DFT results

At the rev-vdW-DF2 level, AsIn₅N₂P₂ [No. 160] (+2.4% biaxial strain in the (0001) plane) shows a DOS near EF (about ±0.2 eV) of 0.087 states/eV per atom. According to PBEsol+SOC, CuTiZn [No. 194] has a DOS near EF (about ±0.2 eV) of 0.675 states/eV per atom. At the MS1 level, AlNb2C2 [Immm] shows a DOS near EF (about ±0.2 eV) of 0.413 states/eV per atom. According to r²SCAN+SOC, NbW₃ [No. 71] (at 4 GPa) has a DOS near EF (about ±0.2 eV) of 0.363 states/eV per atom and an average electron speed at the Fermi level of 7.680 10⁵ m/s.